When a Hf atom (in C11H24HfN3; bonded to 3 N and 5 C, and to O of the surface) of reacted HfCp(NMe2)3 (turned into C11H24HfN3 (with H from the slab, on O)) on Ge(100)-(2×1) with every dimer capped by one OH and one H, the OH groups aligned on one side of the row (at a coverage of 0.78/nm²) is calculated with r2SCAN ΔSCF on r2SCAN+rVV10 geometries (remark: its lab check passed, but had no case like this; its calibration, in a metal, may not carry over; other products may be lower; less sure for a transition metal in a compound), the core-level Hf 4f7/2 binding energy (from the vacuum level of the adsorbate-free surface, calibrated to one measured line) is 20.18 eV. When a surface Hf atom (bonded to 6 O; 0.8 Å below the adsorbate-free surface's top heavy atom) beside intact adsorbed B2H6 on pristine (001) facet of m-HfO2 (at a coverage of 0.95/nm²) is calculated with PBEsol ΔSCF on r2SCAN+rVV10 geometries (remark: its lab check passed, but had no case like this; the surface is metastable, as it has a lower form; its calibration, in a metal, may not carry over; at best metastable, as a reacted form is lower; a bond of the surface opens; less sure for a transition metal in a compound), the core-level Hf 4f7/2 binding energy (from the vacuum level of the adsorbate-free surface, calibrated to one measured line) is 21.62 eV. We ran RPBE ΔSCF on r2SCAN+rVV10 geometries on a Hf atom (bonded to 4 O, and to 3 N of the surface) of intact adsorbed Hf(OMe)4 on TiN(111) slab capped by a complete layer of NH in place of the next N plane (at a coverage of 1.08/nm²) (remark: its lab check passed, but had no case like this; an idealized termination; its calibration, in a metal, may not carry over; less sure for a transition metal in a compound) and found that its core-level Hf 4f7/2 binding energy (from the Fermi level, calibrated to one measured line) is 15.66 eV. We ran HSE06 ΔSCF on r2SCAN+rVV10 geometries on a Hf atom (in C9H24HfN3; bonded to 3 N, and to 2 Cl and O of the surface) of the adsorbed product of the step O-H* + Hf(NEtMe)4 → O-Hf(NEtMe)3* + HNEtMe on chlorinated α-Al2O3(0001) (5.1 terminal Cl/nm², 5.1 bridging OH/nm²) (at a coverage of 0.73/nm²) (remark: its lab check passed, but had no case like this; its calibration, in a metal, may not carry over; the product may have lower forms; less sure for a transition metal in a compound) and found that its core-level Hf 4f7/2 binding energy (from the vacuum level of the adsorbate-free surface, calibrated to one measured line) is 23.75 eV. We ran PBEsol ΔSCF on r2SCAN+rVV10 geometries on a Hf atom (in C8H25HfN4; bonded to 4 N, and to 2 O of the surface) of reacted Hf(NMe2)4 (turned into C8H25HfN4 (with H from the slab, on In and O)) on hydroxylated bixbyite In2O3(111), with 3.4 bridging OH per nm² (coverage 0.56 per nm²) (remark: its lab check passed, but had no case like this; its calibration, in a metal, may not carry over; other products may be lower; less sure for a transition metal in a compound) and found that its core-level Hf 4f7/2 binding energy (from the vacuum level of the adsorbate-free surface, calibrated to one measured line) is 19.72 eV. When a Hf atom (bonded to 11 C and O, and to F of the surface) of intact adsorbed Hf(MeCp)2Me(OMe) on amorphous SiO2 with 4.1 F per nm² (coverage 0.69 per nm²) is calculated with r2SCAN ΔSCF on r2SCAN+rVV10 geometries (remark: its lab check passed, but had no case like this; one small patch, and a learned potential made the glass; the surface is metastable, as it has a lower form; partly dissociated, with a bond stretched by over 18%; its calibration, in a metal, may not carry over; less sure for a transition metal in a compound), the core-level Hf 4f7/2 binding energy (from the vacuum level of the adsorbate-free surface, calibrated to one measured line) is 21.82 eV. We ran PBEsol ΔSCF on r2SCAN+rVV10 geometries on a Hf atom (in C16H41HfN4; bonded to 4 N, and to O of the surface) of reacted Hf(NEt2)4 (turned into C16H41HfN4 (with H from the slab, on O)) on hydroxylated m-ZrO2(-111) slab with 4.5 bridge-bonded OH per nm² of surface (at a coverage of 0.56/nm²) (remark: its lab check passed, but had no case like this; its calibration, in a metal, may not carry over; other products may be lower; less sure for a transition metal in a compound) and found that its core-level Hf 4f7/2 binding energy (from the vacuum level of the adsorbate-free surface, calibrated to one measured line) is 19.73 eV. When a Hf atom (bonded to 4 N, and to 2 Ir of the surface) of intact adsorbed Hf(NEtMe)4 on clean (111) surface of iridium (at a coverage of 0.63/nm²) is calculated with PBEsol ΔSCF on r2SCAN+rVV10 geometries (remark: its lab check passed, but had no case like this; its calibration, in a metal, may not carry over; less sure for a transition metal in a compound), the core-level Hf 4f7/2 binding energy (from the Fermi level, calibrated to one measured line) is 14.97 eV. When a Hf atom (bonded to 4 N, and to O of the surface) of intact adsorbed Hf(NMe2)4 on non-crystalline Si2N2O with 1.7 NH2, 3.4 OH and 3.4 NH terminations per nm² (at a coverage of 0.85/nm²) is calculated with PBEsol ΔSCF on r2SCAN+rVV10 geometries (remark: its lab check passed, but had no case like this; one small patch, and a learned potential made the glass; the surface is metastable, as it has a lower form; its calibration, in a metal, may not carry over; less sure for a transition metal in a compound), the core-level Hf 4f7/2 binding energy (from the vacuum level of the adsorbate-free surface, calibrated to one measured line) is 19.96 eV. We ran PBEsol ΔSCF on r2SCAN+rVV10 geometries on a Hf atom (in a molecule with no bond to the surface; bonded to 4 O) of intact adsorbed Hf(OtBu)4 on β-Si3N4(0001) with 6.0 NH2 and 6.0 NH per nm² (coverage 0.67 per nm²) (remark: its lab check passed, but had no case like this; its calibration, in a metal, may not carry over; less sure for a transition metal in a compound) and found that its core-level Hf 4f7/2 binding energy (from the vacuum level of the adsorbate-free surface, calibrated to one measured line) is 20.39 eV. When a Hf atom (in C9H24HfN3; bonded to 3 N, and to 2 O of the surface) of the adsorbed product of the step O-H* + Hf(NEtMe)4 → O-Hf(NEtMe)3* + HNEtMe on hydroxylated hexagonal La2O3(0001) (10.0 OH/nm²) (at a coverage of 0.83/nm²) is calculated with PBEsol ΔSCF on r2SCAN+rVV10 geometries (remark: its lab check passed, but had no case like this; one of several forms of this termination; the surface is metastable, as it has a lower form; its calibration, in a metal, may not carry over; the product may have lower forms; a little less sure, as it converged slowly; less sure for a transition metal in a compound), the core-level Hf 4f7/2 binding energy (from the vacuum level of the adsorbate-free surface, calibrated to one measured line) is 18.51 eV.